Computed values

At the HSE06@PBE level, a neutral Ge vacancy in GeC3 (P-4m2) (32-atom cell) shows a calculated largest gap near EF of 2.425 eV and a calculated gap between the highest occupied and lowest unoccupied levels of 2.425 eV. At the HSE06@PBE level, a V(Se)^{0} center (site 1 of 4) in ordered Mg0.2Zn0.8S0.2Se0.8 (#160) (30-atom cell) shows a calculated largest gap near EF of 2.025 eV and a calculated gap between the highest occupied and lowest unoccupied levels of 2.025 eV. According to GGA-PBE, ordered Hf0.75Zr0.25O2 (#115) has a calculated largest gap near EF of 4.446 eV and a calculated gap between the highest occupied and lowest unoccupied levels of 4.446 eV. According to PBE0, Mn substituting for Al (site 2 of 3) in GaAlN2 (P3m1) (1 in 12) (remark: doubtful) has a calculated largest gap near EF of 1.979 eV. According to GGA-PBEsol, Zr substituting for Sc (site 3 of 3) in Sc3Zn2InO8 (Cm) (1 in 6) has a calculated largest gap near EF of 2.239 eV and a calculated gap between the highest occupied and lowest unoccupied levels of 0.000 eV. According to HSE, a V(P)^{0} center in ordered AlP0.5As0.5 (#160) (52-atom cell) has a calculated largest gap near EF of 1.071 eV, a calculated gap between the highest occupied and lowest unoccupied levels of 0.231 eV, a M_tot per cell of 1 Bohr magnetons and a maximum local spin moment of 0.050 Bohr magnetons. According to PBEsol+D3, a Si(Ge) center in a sheet of Sb2Ge3O9 (1 in 6) has a calculated largest gap near EF of 4.092 eV and a calculated gap between the highest occupied and lowest unoccupied levels of 4.092 eV. According to GGA-PBE, half-Heusler TaRuSb has a calculated largest gap near EF of 0.640 eV and a calculated gap between the highest occupied and lowest unoccupied levels of 0.640 eV.